Calculated properties

CrO6WY (space group Pna21); r2SCAN+U; phonon contribution to the Helmholtz free energy (T = 50 K) 73 meV atom⁻¹; phonon contribution to the Helmholtz free energy (T = 100 K) 72 meV atom⁻¹; phonon contribution to the Helmholtz free energy (T = 200 K) 65 meV atom⁻¹; phonon contribution to the Helmholtz free energy (T = 298 K) 51 meV atom⁻¹; phonon contribution to the Helmholtz free energy (T = 600 K) -26 meV atom⁻¹; phonon contribution to the Helmholtz free energy (T = 1000 K) -184 meV atom⁻¹
CaMnO6Si2 (space group C2/c); r2SCAN+U; phonon contribution to the Helmholtz free energy (T = 50 K) 84 meV atom⁻¹; phonon contribution to the Helmholtz free energy (T = 100 K) 83 meV atom⁻¹; phonon contribution to the Helmholtz free energy (T = 200 K) 76 meV atom⁻¹; phonon contribution to the Helmholtz free energy (T = 298 K) 63 meV atom⁻¹; phonon contribution to the Helmholtz free energy (T = 600 K) -11 meV atom⁻¹; phonon contribution to the Helmholtz free energy (T = 1000 K) -162 meV atom⁻¹